Computed values

We ran r²SCAN on monoclinic Hf3Zn4Ga2 (C2/m) and found that its 4p-projected electron count per Ga site in the occupied bands is 3.0 and its band center ε_4p − E_F of occupied Ga states is -3.16 eV. We ran r²SCAN on monoclinic V2CoPt8 (C2/m) and found that its 3d-projected electron count per V site in the occupied bands is 3.8, its band center ε_3d − E_F of occupied V states is -2.41 eV, its 3d-projected electron count per Co site in the occupied bands is 7.6, its band center ε_3d − E_F of occupied Co states is -2.50 eV, its 5d-projected electron count per Pt site in the occupied bands is 8.9 and its band center ε_5d − E_F of occupied Pt states is -3.78 eV. We ran r2SCAN+U+rVV10 on tetragonal Rb2CuHgCl6 (I4/mmm) and found that its 3p-projected electron count per Cl site in the occupied bands is 5.6 and its occupied Cl 3p band centre relative to the VBM is -2.02 eV. When orthorhombic Sr2CuAg4Al5 (Amm2) is calculated with r²SCAN, the 3d-projected electron count per Cu site in the occupied bands is 9.8, the band center ε_3d − E_F of occupied Cu states is -3.27 eV, the 4d-projected electron count per Ag site in the occupied bands is 9.8, the band center ε_4d − E_F of occupied Ag states is -5.51 eV, the 3p-projected electron count per Al site in the occupied bands is 2.7 and the band center ε_3p − E_F of occupied Al states is -3.12 eV. We ran r²SCAN on orthorhombic Ca2Cu3Zn4 (Fmmm) and found that its 3d-projected electron count per Cu site in the occupied bands is 9.8, its band center ε_3d − E_F of occupied Cu states is -3.24 eV, its 3d-projected electron count per Zn site in the occupied bands is 10 and its band center ε_3d − E_F of occupied Zn states is -7.55 eV. When C12H10Li2O6 (C2/c) is calculated with r2SCAN+rVV10, the 1s-projected electron count per H site in the occupied bands is 0.6, the occupied H 1s band centre relative to the VBM is -6.31 eV, the 2p-projected electron count per C site in the occupied bands is 2.7, the occupied C 2p band centre relative to the VBM is -5.02 eV, the 2p-projected electron count per O site in the occupied bands is 4.9 and the occupied O 2p band centre relative to the VBM is -3.87 eV. When rhombohedral La6CoRhPt2 (R3) is calculated with r²SCAN, the 5d-projected electron count per La site in the occupied bands is 2.1, the band center ε_5d − E_F of occupied La states is -2.06 eV, the 4f-projected electron count per La site in the occupied bands is 0.2, the band center ε_4f − E_F of occupied La states is -2.01 eV, the 3d-projected electron count per Co site in the occupied bands is 8.0 and the band center ε_3d − E_F of occupied Co states is -1.45 eV. When tetragonal MnFeRh4Ga2 (P4/mmm) is calculated with r²SCAN, the 4s-projected electron count per Ga site in the occupied bands is 1.2, the band center ε_4s − E_F of occupied Ga states is -7.49 eV, the 4p-projected electron count per Ga site in the occupied bands is 2.3 and the band center ε_4p − E_F of occupied Ga states is -4.03 eV. When monoclinic La3Ga3Al (C2/m) is calculated with r²SCAN, the 4p-projected electron count per Ga site in the occupied bands is 2.2, the band center ε_4p − E_F of occupied Ga states is -1.74 eV, the 3p-projected electron count per Al site in the occupied bands is 2.0 and the band center ε_3p − E_F of occupied Al states is -2.82 eV. When cubic rubidium dodecahydro-closo-dodecaborate (Fm-3) is calculated with r²SCAN, the 4p-projected electron count per Rb site in the occupied bands is 6.0, the occupied Rb 4p band centre relative to the VBM is -8.55 eV, the 2p-projected electron count per B site in the occupied bands is 2.4, the occupied B 2p band centre relative to the VBM is -2.13 eV, the 1s-projected electron count per H site in the occupied bands is 1.0 and the occupied H 1s band centre relative to the VBM is -2.32 eV. We ran r2SCAN+U on trigonal K3V(PO4)2 (P-3m1) and found that its 3p-projected electron count per K site in the occupied bands is 6.0, its occupied K 3p band centre relative to the VBM is -12.65 eV, its 3d-projected electron count per V site in the occupied bands is 3.0, its occupied V 3d band centre relative to the VBM is -2.38 eV, its 3p-projected electron count per P site in the occupied bands is 1.0 and its occupied P 3p band centre relative to the VBM is -6.02 eV. We ran r²SCAN on YAg7Ga5 (Imm2) and found that its 4d-projected electron count per Y site in the occupied bands is 2.1, its band center ε_4d − E_F of occupied Y states is -2.31 eV, its 4d-projected electron count per Ag site in the occupied bands is 9.8, its band center ε_4d − E_F of occupied Ag states is -5.38 eV, its 4s-projected electron count per Ga site in the occupied bands is 1.2 and its band center ε_4s − E_F of occupied Ga states is -7.08 eV. When tetragonal MnCo3 (P4/mmm) is calculated with r²SCAN, the 3d-projected electron count per Mn site in the occupied bands is 5.8, the band center ε_3d − E_F of occupied Mn states is -2.36 eV, the 3d-projected electron count per Co site in the occupied bands is 7.7 and the band center ε_3d − E_F of occupied Co states is -3.06 eV. We ran r2SCAN+U+rVV10 on Ag5MnCl8 (I-4) and found that its 4d-projected electron count per Ag site in the occupied bands is 9.8, its band center ε_4d − E_F of occupied Ag states is -2.36 eV, its 3d-projected electron count per Mn site in the occupied bands is 5.2, its band center ε_3d − E_F of occupied Mn states is -3.79 eV, its 3p-projected electron count per Cl site in the occupied bands is 5.6 and its band center ε_3p − E_F of occupied Cl states is -3.16 eV. We ran r2SCAN+rVV10 on elpasolite Cs2NaErCl6 and found that its 5p-projected electron count per Cs site in the occupied bands is 6.0, its occupied Cs 5p band centre relative to the VBM is -5.79 eV, its 5d-projected electron count per Er site in the occupied bands is 1.7, its 3p-projected electron count per Cl site in the occupied bands is 5.6 and its occupied Cl 3p band centre relative to the VBM is -1.02 eV. We ran r²SCAN on monoclinic La3Mg7In4 (C2/m) and found that its 5d-projected electron count per La site in the occupied bands is 2.4, its band center ε_5d − E_F of occupied La states is -1.53 eV, its 4f-projected electron count per La site in the occupied bands is 0.1, its band center ε_4f − E_F of occupied La states is -1.03 eV, its 5s-projected electron count per In site in the occupied bands is 1.4 and its band center ε_5s − E_F of occupied In states is -5.66 eV.